DFT results

[RPBE//rev-vdW-DF2] elementary step CH3OH* → CH2OH* + H* on the Ru(0001) surface precovered by 3.1 Me-amd nm⁻², 1.59 nm² cell, Me-amd: N,N'-dimethylacetamidinate: transition-state energy relative to the separately adsorbed products = 0.90 eV, transition-state energy relative to the gas-phase reactant = 1.95 eV
[r2SCAN] amorphous indium gallium zinc oxide with an atomic ratio of In:Ga:Zn = 1:2:1, O atom (bonded to 1 In and 3 Zn; 3.89 Å from the defect) at interstitial H (charge +1; as a hydroxyl; nearest metals Ga at 2.3 Å, In at 2.6 Å, Ga at 2.8 Å, Ga at 2.8 Å and Ga at 2.9 Å) (remark: such values missed their lab check; a learned potential made the glass): C_Q (e²qQ/h) of ¹⁷O = -2.53 MHz, electric-field-gradient (EFG) asymmetry η = 0.37